Calculated properties

According to DFT-r2SCAN, a zirconium substitutional on strontium in tetragonal strontium disilicide (1 out of 10) has an electronic density of states near the Fermi level (within about 0.4 eV) of 0.280 states/eV per atom.
According to DFT-HSE06, a (10-10)-oriented Cd2ZnSe3 surface in P31m, No. 157 (6.3 Å thick film) has an IP of 6.52 eV.
According to rMS-RPBEl, a (110) film of SrCa2Al (about 8 Å thick (on the ordered crystal's own axes), with La for the outermost Ca) has an electronic density of states near the Fermi level (within about 0.2 eV) of 1.147 states/eV per atom.
According to WC, a (10-10)-oriented CaMgAl surface in P-62m, No. 189 (6.8 Å thick film) has a work function Φ of 2.19 eV.